r2SCAN meta-GGA run on monoclinic CoSi3P3(001) slab in P21, outermost layer P, subsurface SiP finished: perpendicular relaxation of the outermost phosphorus atoms away from the slab's central plane = -0.04 Å
r2SCAN meta-GGA run on monoclinic Sc7C5(10-2) slab in C2/m, outermost layer C, subsurface C and Sc finished: perpendicular relaxation of the outermost carbon atoms away from the slab's central plane = -1.93 Å
r2SCAN meta-GGA run on Ti2ZnGa3 in Cmmm, (001) surface, ending in half a plane of ZnGa2 over Ti2Ga finished: perpendicular relaxation of the outermost zinc atoms away from the slab's central plane = 0.06 Å, perpendicular relaxation of the outermost gallium atoms away from the slab's central plane = -0.16 Å
r2SCAN meta-GGA run on orthorhombic boron (B) in Pnnm, (001) surface plane, outermost layer B, subsurface B and 3 B finished: perpendicular relaxation of the outermost boron atoms away from the slab's central plane = -0.23 Å
r2SCAN meta-GGA run on rhombohedral KTe3O6F(10-11) slab in R-3, outermost layer O, subsurface Te2O2F finished: perpendicular relaxation of the outermost oxygen atoms away from the slab's central plane = -0.15 Å
r2SCAN meta-GGA run on cubic MnPt7(110) slab in Fm-3m, outermost layer a half-occupied layer of Pt, subsurface MnPt3 finished: perpendicular relaxation of the outermost platinum atoms away from the slab's central plane = -0.23 Å
r2SCAN meta-GGA run on Bi2Si2O7 in C2/m, (001) surface, ending in half a plane of Bi over 3 O finished: perpendicular relaxation of the outermost bismuth atoms away from the slab's central plane = -0.28 Å
r2SCAN meta-GGA run on La2InGe2 in P4/mbm, (100) surface, ending in half a plane of In over Ge finished: perpendicular relaxation of the outermost indium atoms away from the slab's central plane = -0.32 Å
r2SCAN meta-GGA run on MgZrO3 in R3c, (11-20) surface, ending in half a plane of O over O, half a plane of O and Mg2Zr2 finished: perpendicular relaxation of the outermost oxygen atoms away from the slab's central plane = -0.98 Å
r2SCAN meta-GGA run on tetragonal ThRh4B4(101) slab in P42/nmc, outermost layer a half-occupied layer of Th2B2, subsurface Rh finished: perpendicular relaxation of the outermost thorium atoms away from the slab's central plane = -0.17 Å, perpendicular relaxation of the outermost boron atoms away from the slab's central plane = -0.34 Å
r2SCAN+rVV10 run on tetragonal Ga2AlSb3(100) slab in I-4m2, outermost layer Ga2AlSb3, subsurface Ga2AlSb3 finished: perpendicular relaxation of the outermost gallium atoms away from the slab's central plane = -0.51 Å, perpendicular relaxation of the outermost aluminum atoms away from the slab's central plane = -0.49 Å, perpendicular relaxation of the outermost antimony atoms away from the slab's central plane = 0.27 Å
r2SCAN+rVV10 run on hexagonal La5Sb3Br(0001) slab in P63/mcm, outermost layer a half-occupied layer of La2Br, subsurface La3Sb3 finished: perpendicular relaxation of the outermost lanthanum atoms away from the slab's central plane = -0.19 Å, perpendicular relaxation of the outermost bromine atoms away from the slab's central plane = 0.12 Å